Relaxed structures from a DFT study of one impact of a neutral 25 eV F atom on bare Cu(111); incident along the normal, on a line that passes 0.71 Å from Cu at the top and 1.90 Å from Cu at the top

They can include metastable forms, forms that only their symmetry keeps from distorting, and reference structures, such as a clean host or a free molecule. Many lattices were held, and may come from another functional. Learned potentials proposed many of the starting structures, and made any amorphous part.

A slab after an impact (155 Cu atoms), relaxed in r2SCAN with the first 31 atoms held:
155
Lattice="13.0813 5.035 0 -10.9011 8.8113 0 0 0 22.2" pbc="T T F"
Cu 0.727 1.259 2
Cu -1.453 2.518 2
Cu 2.907 2.518 2
Cu -3.634 3.776 2
Cu 0.727 3.776 2
Cu 5.087 3.776 2
Cu 9.448 3.776 2
Cu -5.814 5.035 2
Cu -1.454 5.035 2
Cu 2.907 5.035 2
Cu 7.267 5.035 2
Cu 11.628 5.035 2
Cu -3.634 6.294 2
Cu 0.727 6.294 2
Cu 5.087 6.294 2
Cu 9.448 6.294 2
Cu -5.814 7.552 2
Cu -1.454 7.552 2
Cu 2.907 7.552 2
Cu 7.267 7.553 2
Cu -7.994 8.811 2
Cu -3.634 8.811 2
Cu 0.727 8.811 2
Cu 5.087 8.811 2
Cu -5.814 10.07 2
Cu -1.453 10.07 2
Cu 2.907 10.07 2
Cu -3.634 11.329 2
Cu 0.727 11.329 2
Cu 5.087 11.329 2
Cu 2.907 12.587 2
Cu -0.733 1.262 4.08
Cu -2.914 2.516 4.081
Cu 1.451 2.518 4.083
Cu 5.822 2.523 4.092
Cu -0.725 3.784 4.08
Cu 3.635 3.781 4.09
Cu 7.987 3.783 4.09
Cu -2.905 5.03 4.08
Cu 1.458 5.036 4.083
Cu 5.807 5.031 4.108
Cu 10.174 5.034 4.084
Cu -5.081 6.3 4.08
Cu -0.734 6.297 4.08
Cu 3.636 6.299 4.092
Cu 7.99 6.293 4.089
Cu -7.263 7.549 4.081
Cu 1.453 7.544 4.083
Cu 5.821 7.547 4.092
Cu -2.907 7.553 4.079
Cu -9.443 8.816 4.081
Cu -5.093 8.815 4.082
Cu -0.722 8.816 4.081
Cu 3.637 8.809 4.084
Cu 7.988 8.817 4.082
Cu -7.265 10.081 4.083
Cu -2.907 10.064 4.081
Cu 1.458 10.066 4.081
Cu 5.813 10.066 4.082
Cu -0.737 11.327 4.082
Cu 3.634 11.332 4.083
Cu 1.452 12.582 4.081
Cu -0.001 0.002 6.156
Cu 2.181 1.265 6.158
Cu -0.002 2.521 6.155
Cu 4.359 2.524 6.171
Cu -2.189 3.782 6.155
Cu 2.182 3.789 6.165
Cu 6.538 3.778 6.204
Cu -4.362 5.038 6.156
Cu -0.001 5.033 6.156
Cu 4.369 5.037 6.198
Cu 8.707 5.033 6.17
Cu -6.543 6.299 6.157
Cu -2.177 6.301 6.156
Cu 2.18 6.294 6.167
Cu 6.536 6.3 6.197
Cu 10.896 6.296 6.157
Cu 4.36 7.544 6.174
Cu -8.718 7.556 6.157
Cu -4.358 7.551 6.156
Cu 0.003 7.552 6.157
Cu 8.72 7.552 6.161
Cu -6.532 8.821 6.159
Cu -2.187 8.812 6.156
Cu 2.184 8.814 6.16
Cu 6.544 8.813 6.165
Cu -4.36 10.079 6.163
Cu 0 10.063 6.157
Cu 4.368 10.065 6.161
Cu -2.18 11.331 6.163
Cu 2.181 11.329 6.158
Cu -0.006 12.589 6.158
Cu 0.727 1.27 8.23
Cu -1.456 2.518 8.229
Cu 2.914 2.529 8.243
Cu -3.635 3.783 8.232
Cu 0.721 3.785 8.233
Cu 9.44 3.773 8.241
Cu -5.809 5.035 8.234
Cu -1.456 5.038 8.231
Cu 11.618 5.036 8.23
Cu -3.64 6.3 8.232
Cu 0.729 6.302 8.236
Cu 9.436 6.303 8.238
Cu -1.452 7.548 8.232
Cu 2.918 7.547 8.248
Cu -5.812 7.563 8.232
Cu -7.996 8.819 8.232
Cu -3.627 8.818 8.233
Cu 0.728 8.81 8.233
Cu 5.09 8.814 8.246
Cu -5.81 10.081 8.242
Cu -1.452 10.069 8.232
Cu 2.909 10.064 8.234
Cu 0.728 11.331 8.231
Cu 5.093 11.334 8.233
Cu 2.909 12.59 8.23
Cu 5.085 3.789 8.298
Cu 2.905 5.034 8.267
Cu 7.272 5.035 8.294
Cu 5.088 6.295 8.3
Cu 7.26 7.549 8.261
Cu -3.64 11.331 8.267
Cu -0.736 1.266 10.304
Cu -2.917 2.518 10.31
Cu 1.449 2.52 10.31
Cu -0.728 3.784 10.309
Cu -2.905 5.032 10.31
Cu 1.448 5.04 10.323
Cu 10.173 5.038 10.311
Cu -5.082 6.303 10.311
Cu -0.735 6.299 10.312
Cu 1.452 7.549 10.317
Cu -7.266 7.558 10.309
Cu -2.907 7.554 10.311
Cu -9.45 8.819 10.306
Cu -5.092 8.817 10.312
Cu -0.722 8.817 10.31
Cu 3.636 8.815 10.319
Cu 7.989 8.821 10.316
Cu -7.267 10.085 10.313
Cu -2.904 10.061 10.318
Cu 1.455 10.07 10.31
Cu 5.815 10.074 10.315
Cu -0.735 11.329 10.31
Cu 3.633 11.335 10.308
Cu 1.451 12.587 10.306
Cu 5.823 2.521 10.374
Cu 3.625 3.783 10.38
Cu 7.995 3.778 10.378
Cu 5.807 5.034 10.394
Cu 3.631 6.306 10.378
Cu 7.994 6.297 10.373
Cu 5.823 7.555 10.377
